With DFT-r2SCAN, we obtain for a (111)-oriented surface of parkerite (Bi2Ni3S2) (terminated by a half layer of Ni over S) a direction-averaged surface stress (tensile positive) of 0.7 N/m.

With DFT-r2SCAN, we obtain for the (010) surface of Mn2B3 (space group Cmcm) (ending in Mn over B) a direction-averaged surface stress (tensile positive) of 1.6 N/m.

With DFT-r2SCAN, we obtain for the (0001) Au2Ga2In surface (space group #194) (terminated by Ga over Au) a direction-averaged surface stress (tensile positive) of -1.0 N/m.

With r2SCAN+rVV10, we obtain for the (131) CaSe6Sr5 surface (space group #12) (terminated by CaSe6Sr5 over CaSe6Sr5) a direction-averaged surface stress (tensile positive) of 0.8 N/m.

With DFT-r2SCAN, we obtain for the (110) HoPt2 surface (space group #227) (terminated by a half layer of Pt over HoPt) a direction-averaged surface stress (tensile positive) of 0.4 N/m.

With DFT-r2SCAN, we obtain for the (100) Ba5Si3 surface (space group #130) (terminated by Ba over Ba and Si) a direction-averaged surface stress (tensile positive) of 0.4 N/m.

With DFT-r2SCAN, we obtain for the (100) surface of Sm3Ir (space group Pnma) (ending in 2 Sm over Ir) a direction-averaged surface stress (tensile positive) of 1.5 N/m.

Calculations on the (001) surface of ScSi (space group Pnma) (ending in Sc over Si) with DFT-r2SCAN yield a direction-averaged surface stress (tensile positive) of 0.6 N/m.